## VTeO4F (space group P21), scheme: MBD-FI, parts: layers
HSE06+TS (on r²SCAN+rVV10's structures) results
E_exf (HSE06+TS): 28.3 meV/Å²